DFT results

* Ba2AgCuS2F2 [P-4m2], p-type carriers: HSE06+SOC thermoelectric power at 600 K and a carrier density of 1e+18 cm⁻³ 692 μV K⁻¹, thermoelectric power at 600 K and a carrier density of 1e+19 cm⁻³ 493 μV K⁻¹, thermoelectric power at 600 K and a carrier density of 1e+20 cm⁻³ 295 μV K⁻¹, thermoelectric power at 600 K and a carrier density of 1e+21 cm⁻³ 102 μV K⁻¹
* ScSb3Te6 [R-3m], conduction electrons: r2SCAN+SOC (remark: The undoped crystal's own electrons and holes change the coefficient by 10 μV/K or more up to 10¹⁸ per cm³ at 600 K and up to 10¹⁹ at 900 K, and the second set's often at heavier doping and lower temperature too. Those values hang on the gap, and on giving electrons and holes the same relaxation time. r2SCAN usually makes a gap too narrow. HSE06 gives these bands a gap of 0.87 eV) thermoelectric power at 600 K and a carrier density of 1e+18 cm⁻³ -525 μV K⁻¹, thermoelectric power at 600 K and a carrier density of 1e+19 cm⁻³ -416 μV K⁻¹, thermoelectric power at 600 K and a carrier density of 1e+20 cm⁻³ -226 μV K⁻¹, thermoelectric power at 600 K and a carrier density of 1e+21 cm⁻³ -83 μV K⁻¹
* P2Te2O9 [Cc], conduction electrons: r2SCAN+SOC (remark: The electrons are so heavy that they may hop rather than move in bands, which the calculation assumes) thermoelectric power at 600 K and a carrier density of 1e+18 cm⁻³ -763 μV K⁻¹, thermoelectric power at 600 K and a carrier density of 1e+19 cm⁻³ -565 μV K⁻¹, thermoelectric power at 600 K and a carrier density of 1e+20 cm⁻³ -366 μV K⁻¹, thermoelectric power at 600 K and a carrier density of 1e+21 cm⁻³ -169 μV K⁻¹
* MgZn2Te3 [Cc], conduction electrons: r2SCAN+SOC thermoelectric power at 600 K and a carrier density of 1e+18 cm⁻³ -350 μV K⁻¹, thermoelectric power at 600 K and a carrier density of 1e+19 cm⁻³ -173 μV K⁻¹, thermoelectric power at 600 K and a carrier density of 1e+20 cm⁻³ -114 μV K⁻¹
* Ba2WS5 [I4mm], conduction electrons: r2SCAN+SOC (remark: The undoped crystal's own electrons and holes change the coefficient by 10 μV/K or more up to 10¹⁸ per cm³ at 600 K and up to 10¹⁹ at 900 K, and the second set's often at heavier doping and lower temperature too. Those values hang on the gap, and on giving electrons and holes the same relaxation time. r2SCAN usually makes a gap too narrow. HSE06 gives these bands a gap of 1.20 eV) thermoelectric power at 600 K and a carrier density of 1e+18 cm⁻³ -566 μV K⁻¹, thermoelectric power at 600 K and a carrier density of 1e+19 cm⁻³ -396 μV K⁻¹, thermoelectric power at 600 K and a carrier density of 1e+20 cm⁻³ -208 μV K⁻¹, thermoelectric power at 600 K and a carrier density of 1e+21 cm⁻³ -72 μV K⁻¹
* RhPO4 [Imma], conduction electrons: HSE06+SOC thermoelectric power at 600 K and a carrier density of 1e+18 cm⁻³ -724 μV K⁻¹, thermoelectric power at 600 K and a carrier density of 1e+19 cm⁻³ -526 μV K⁻¹, thermoelectric power at 600 K and a carrier density of 1e+20 cm⁻³ -328 μV K⁻¹, thermoelectric power at 600 K and a carrier density of 1e+21 cm⁻³ -128 μV K⁻¹
* CuRhO2 [P63/mmc], conduction electrons: r2SCAN+SOC (remark: The undoped crystal's own electrons and holes change the coefficient by 10 μV/K or more up to 10¹⁸ per cm³ at 900 K, and the second set's often at heavier doping and lower temperature too. Those values hang on the gap, and on giving electrons and holes the same relaxation time. r2SCAN usually makes a gap too narrow. HSE06 gives these bands a gap of 2.25 eV) thermoelectric power at 600 K and a carrier density of 1e+18 cm⁻³ -678 μV K⁻¹, thermoelectric power at 600 K and a carrier density of 1e+19 cm⁻³ -480 μV K⁻¹, thermoelectric power at 600 K and a carrier density of 1e+20 cm⁻³ -285 μV K⁻¹, thermoelectric power at 600 K and a carrier density of 1e+21 cm⁻³ -120 μV K⁻¹
* CaMg2CrN4 [Pmn21], p-type carriers: HSE06+SOC thermoelectric power at 600 K and a carrier density of 1e+18 cm⁻³ 782 μV K⁻¹, thermoelectric power at 600 K and a carrier density of 1e+19 cm⁻³ 584 μV K⁻¹, thermoelectric power at 600 K and a carrier density of 1e+20 cm⁻³ 386 μV K⁻¹, thermoelectric power at 600 K and a carrier density of 1e+21 cm⁻³ 194 μV K⁻¹
* Ga3PTe3 [Cm], holes: r2SCAN+SOC (remark: The undoped crystal's own electrons and holes change the coefficient by 10 μV/K or more up to 10¹⁹ per cm³ at 300 K, up to 10²⁰ at 600 K and up to 10²⁰ at 900 K, and the second set's often at heavier doping and lower temperature too. Those values, of which some even have their sign reversed, hang on the gap, and on giving electrons and holes the same relaxation time. r2SCAN usually makes a gap too narrow. HSE06 gives these bands a gap of 0.38 eV) thermoelectric power at 600 K and a carrier density of 1e+18 cm⁻³ -75 μV K⁻¹, thermoelectric power at 600 K and a carrier density of 1e+19 cm⁻³ -11 μV K⁻¹, thermoelectric power at 600 K and a carrier density of 1e+20 cm⁻³ 169 μV K⁻¹, thermoelectric power at 600 K and a carrier density of 1e+21 cm⁻³ 49 μV K⁻¹
* TlAlSe2 [I4/mcm], conduction electrons: HSE06+SOC thermoelectric power at 600 K and a carrier density of 1e+18 cm⁻³ -438 μV K⁻¹, thermoelectric power at 600 K and a carrier density of 1e+19 cm⁻³ -247 μV K⁻¹, thermoelectric power at 600 K and a carrier density of 1e+20 cm⁻³ -99 μV K⁻¹
* YAsTe [Pnma], conduction electrons: r2SCAN+SOC (remark: The undoped crystal's own electrons and holes change the coefficient by 10 μV/K or more up to 10²⁰ per cm³ at 300 K, up to 10²⁰ at 600 K and up to 10²⁰ at 900 K, and the second set's often at heavier doping and lower temperature too. Those values hang on the overlap, and on giving electrons and holes the same relaxation time. r2SCAN can close a real gap. HSE06 gives these bands no gap) thermoelectric power at 600 K and a carrier density of 1e+18 cm⁻³ -23 μV K⁻¹, thermoelectric power at 600 K and a carrier density of 1e+19 cm⁻³ -23 μV K⁻¹, thermoelectric power at 600 K and a carrier density of 1e+20 cm⁻³ -26 μV K⁻¹, thermoelectric power at 600 K and a carrier density of 1e+21 cm⁻³ -40 μV K⁻¹
* paracelsian (BaAl2Si2O8), conduction electrons: r2SCAN+SOC thermoelectric power at 600 K and a carrier density of 1e+18 cm⁻³ -488 μV K⁻¹, thermoelectric power at 600 K and a carrier density of 1e+19 cm⁻³ -293 μV K⁻¹, thermoelectric power at 600 K and a carrier density of 1e+20 cm⁻³ -120 μV K⁻¹
* MgSe2O5 [Pbcn], conduction electrons: HSE06+SOC thermoelectric power at 600 K and a carrier density of 1e+18 cm⁻³ -612 μV K⁻¹, thermoelectric power at 600 K and a carrier density of 1e+19 cm⁻³ -414 μV K⁻¹, thermoelectric power at 600 K and a carrier density of 1e+20 cm⁻³ -222 μV K⁻¹, thermoelectric power at 600 K and a carrier density of 1e+21 cm⁻³ -63 μV K⁻¹
* tetradymite-type Bi2TeSe2, conduction electrons: r2SCAN+SOC (remark: The undoped crystal's own electrons and holes change the coefficient by 10 μV/K or more up to 10¹⁸ per cm³ at 300 K, up to 10¹⁹ at 600 K and up to 10²⁰ at 900 K, and the second set's often at heavier doping and lower temperature too. Those values hang on the gap, and on giving electrons and holes the same relaxation time. r2SCAN usually makes a gap too narrow. HSE06 gives these bands a gap of 0.19 eV) thermoelectric power at 600 K and a carrier density of 1e+18 cm⁻³ -67 μV K⁻¹, thermoelectric power at 600 K and a carrier density of 1e+19 cm⁻³ -120 μV K⁻¹, thermoelectric power at 600 K and a carrier density of 1e+20 cm⁻³ -86 μV K⁻¹
* MgHg2S3 [Imm2], p-type carriers: r2SCAN+SOC (remark: The undoped crystal's own electrons and holes change the coefficient by 10 μV/K or more up to 10¹⁸ per cm³ at 900 K, and the second set's often at heavier doping and lower temperature too. Those values hang on the gap, and on giving electrons and holes the same relaxation time. r2SCAN usually makes a gap too narrow. HSE06 gives these bands a gap of 1.53 eV) thermoelectric power at 600 K and a carrier density of 1e+18 cm⁻³ 655 μV K⁻¹, thermoelectric power at 600 K and a carrier density of 1e+19 cm⁻³ 458 μV K⁻¹, thermoelectric power at 600 K and a carrier density of 1e+20 cm⁻³ 270 μV K⁻¹, thermoelectric power at 600 K and a carrier density of 1e+21 cm⁻³ 119 μV K⁻¹
* ordered CdSn0.5Si0.5P2 [I-4], p-type carriers: r2SCAN+SOC thermoelectric power at 600 K and a carrier density of 1e+18 cm⁻³ 677 μV K⁻¹, thermoelectric power at 600 K and a carrier density of 1e+19 cm⁻³ 479 μV K⁻¹, thermoelectric power at 600 K and a carrier density of 1e+20 cm⁻³ 287 μV K⁻¹, thermoelectric power at 600 K and a carrier density of 1e+21 cm⁻³ 124 μV K⁻¹
* BaSn2O2(OH)2 [P21/m], conduction electrons: HSE06+SOC thermoelectric power at 600 K and a carrier density of 1e+18 cm⁻³ -619 μV K⁻¹, thermoelectric power at 600 K and a carrier density of 1e+19 cm⁻³ -421 μV K⁻¹, thermoelectric power at 600 K and a carrier density of 1e+20 cm⁻³ -231 μV K⁻¹, thermoelectric power at 600 K and a carrier density of 1e+21 cm⁻³ -88 μV K⁻¹
* Ag2CdO4 [I41/a], conduction electrons: r2SCAN+SOC (remark: The undoped crystal's own electrons and holes change the coefficient by 10 μV/K or more up to 10¹⁹ per cm³ at 900 K, and the second set's often at heavier doping and lower temperature too. Those values hang on the gap, and on giving electrons and holes the same relaxation time. r2SCAN usually makes a gap too narrow. HSE06 gives these bands a gap of 2.15 eV) thermoelectric power at 600 K and a carrier density of 1e+18 cm⁻³ -696 μV K⁻¹, thermoelectric power at 600 K and a carrier density of 1e+19 cm⁻³ -498 μV K⁻¹, thermoelectric power at 600 K and a carrier density of 1e+20 cm⁻³ -301 μV K⁻¹, thermoelectric power at 600 K and a carrier density of 1e+21 cm⁻³ -122 μV K⁻¹
* C4H8BNaO4 [C2/c], p-type carriers: r2SCAN+SOC thermoelectric power at 600 K and a carrier density of 1e+18 cm⁻³ 735 μV K⁻¹, thermoelectric power at 600 K and a carrier density of 1e+19 cm⁻³ 536 μV K⁻¹, thermoelectric power at 600 K and a carrier density of 1e+20 cm⁻³ 338 μV K⁻¹, thermoelectric power at 600 K and a carrier density of 1e+21 cm⁻³ 138 μV K⁻¹
* chalcopyrite MgSnAs2, conduction electrons: r2SCAN+SOC thermoelectric power at 600 K and a carrier density of 1e+18 cm⁻³ -294 μV K⁻¹, thermoelectric power at 600 K and a carrier density of 1e+19 cm⁻³ -128 μV K⁻¹, thermoelectric power at 600 K and a carrier density of 1e+20 cm⁻³ -81 μV K⁻¹
* Zr(AsO4)F [C2/m], p-type carriers: HSE06+SOC (remark: The holes are so heavy that they may hop rather than move in bands, which the calculation assumes) thermoelectric power at 600 K and a carrier density of 1e+18 cm⁻³ 833 μV K⁻¹, thermoelectric power at 600 K and a carrier density of 1e+19 cm⁻³ 635 μV K⁻¹, thermoelectric power at 600 K and a carrier density of 1e+20 cm⁻³ 436 μV K⁻¹, thermoelectric power at 600 K and a carrier density of 1e+21 cm⁻³ 238 μV K⁻¹
* TeO2 [P-1], conduction electrons: r2SCAN+SOC thermoelectric power at 600 K and a carrier density of 1e+18 cm⁻³ -714 μV K⁻¹, thermoelectric power at 600 K and a carrier density of 1e+19 cm⁻³ -515 μV K⁻¹, thermoelectric power at 600 K and a carrier density of 1e+20 cm⁻³ -319 μV K⁻¹, thermoelectric power at 600 K and a carrier density of 1e+21 cm⁻³ -133 μV K⁻¹
* AgGeSbO5 [C2/c], p-type carriers: HSE06+SOC (remark: The holes are so heavy that they may hop rather than move in bands, which the calculation assumes) thermoelectric power at 600 K and a carrier density of 1e+18 cm⁻³ 830 μV K⁻¹, thermoelectric power at 600 K and a carrier density of 1e+19 cm⁻³ 632 μV K⁻¹, thermoelectric power at 600 K and a carrier density of 1e+20 cm⁻³ 434 μV K⁻¹, thermoelectric power at 600 K and a carrier density of 1e+21 cm⁻³ 241 μV K⁻¹
* CaBiO3 [R3], conduction electrons: r2SCAN+SOC (remark: The electrons are so heavy that they may hop rather than move in bands, which the calculation assumes) thermoelectric power at 600 K and a carrier density of 1e+18 cm⁻³ -817 μV K⁻¹, thermoelectric power at 600 K and a carrier density of 1e+19 cm⁻³ -619 μV K⁻¹, thermoelectric power at 600 K and a carrier density of 1e+20 cm⁻³ -420 μV K⁻¹, thermoelectric power at 600 K and a carrier density of 1e+21 cm⁻³ -218 μV K⁻¹
* hemimorphite (Zn4Si2O7(OH)2·H2O), conduction electrons: r2SCAN+SOC thermoelectric power at 600 K and a carrier density of 1e+18 cm⁻³ -474 μV K⁻¹, thermoelectric power at 600 K and a carrier density of 1e+19 cm⁻³ -279 μV K⁻¹, thermoelectric power at 600 K and a carrier density of 1e+20 cm⁻³ -110 μV K⁻¹
* AgCuHgSnS4 [I-4], p-type carriers: HSE06+SOC thermoelectric power at 600 K and a carrier density of 1e+18 cm⁻³ 677 μV K⁻¹, thermoelectric power at 600 K and a carrier density of 1e+19 cm⁻³ 483 μV K⁻¹, thermoelectric power at 600 K and a carrier density of 1e+20 cm⁻³ 288 μV K⁻¹, thermoelectric power at 600 K and a carrier density of 1e+21 cm⁻³ 116 μV K⁻¹
* SrS [Pm-3m], p-type carriers: r2SCAN+SOC thermoelectric power at 600 K and a carrier density of 1e+18 cm⁻³ 631 μV K⁻¹, thermoelectric power at 600 K and a carrier density of 1e+19 cm⁻³ 434 μV K⁻¹, thermoelectric power at 600 K and a carrier density of 1e+20 cm⁻³ 242 μV K⁻¹, thermoelectric power at 600 K and a carrier density of 1e+21 cm⁻³ 96 μV K⁻¹
* TeS2 [C2], conduction electrons: r2SCAN+SOC (remark: The undoped crystal's own electrons and holes change the coefficient by 10 μV/K or more up to 10¹⁸ per cm³ at 900 K, and the second set's often at heavier doping and lower temperature too. Those values hang on the gap, and on giving electrons and holes the same relaxation time. r2SCAN usually makes a gap too narrow. HSE06 gives these bands a gap of 1.77 eV) thermoelectric power at 600 K and a carrier density of 1e+18 cm⁻³ -625 μV K⁻¹, thermoelectric power at 600 K and a carrier density of 1e+19 cm⁻³ -428 μV K⁻¹, thermoelectric power at 600 K and a carrier density of 1e+20 cm⁻³ -245 μV K⁻¹, thermoelectric power at 600 K and a carrier density of 1e+21 cm⁻³ -110 μV K⁻¹
* ecandrewsite (ZnTiO3), p-type carriers: r2SCAN+SOC thermoelectric power at 600 K and a carrier density of 1e+18 cm⁻³ 830 μV K⁻¹, thermoelectric power at 600 K and a carrier density of 1e+19 cm⁻³ 631 μV K⁻¹, thermoelectric power at 600 K and a carrier density of 1e+20 cm⁻³ 433 μV K⁻¹, thermoelectric power at 600 K and a carrier density of 1e+21 cm⁻³ 239 μV K⁻¹
* ScAlWO6 [P-31c], p-type carriers: r2SCAN+SOC thermoelectric power at 600 K and a carrier density of 1e+18 cm⁻³ 816 μV K⁻¹, thermoelectric power at 600 K and a carrier density of 1e+19 cm⁻³ 618 μV K⁻¹, thermoelectric power at 600 K and a carrier density of 1e+20 cm⁻³ 420 μV K⁻¹, thermoelectric power at 600 K and a carrier density of 1e+21 cm⁻³ 225 μV K⁻¹
* MgBeSn2As4 [I-4], conduction electrons: r2SCAN+SOC (remark: The undoped crystal's own electrons and holes change the coefficient by 10 μV/K or more up to 10¹⁸ per cm³ at 900 K, and the second set's often at heavier doping and lower temperature too. Those values hang on the gap, and on giving electrons and holes the same relaxation time. r2SCAN usually makes a gap too narrow. HSE06 gives these bands a gap of 1.20 eV) thermoelectric power at 600 K and a carrier density of 1e+18 cm⁻³ -483 μV K⁻¹, thermoelectric power at 600 K and a carrier density of 1e+19 cm⁻³ -289 μV K⁻¹, thermoelectric power at 600 K and a carrier density of 1e+20 cm⁻³ -130 μV K⁻¹, thermoelectric power at 600 K and a carrier density of 1e+21 cm⁻³ -73 μV K⁻¹
* SrAlSiN3 [P21], holes: HSE06+SOC thermoelectric power at 600 K and a carrier density of 1e+18 cm⁻³ 613 μV K⁻¹, thermoelectric power at 600 K and a carrier density of 1e+19 cm⁻³ 416 μV K⁻¹, thermoelectric power at 600 K and a carrier density of 1e+20 cm⁻³ 225 μV K⁻¹, thermoelectric power at 600 K and a carrier density of 1e+21 cm⁻³ 84 μV K⁻¹